Calculated properties

r2SCAN meta-GGA predicts that Sn in Si(001) under F at Δμ = −0.19 eV has a Δμ at which the surface clears of -0.673 eV, an average of the surface stress of 0.299 N/m, a phase-boundary distance of 0.022 eV and an E_seg of -0.0781 eV.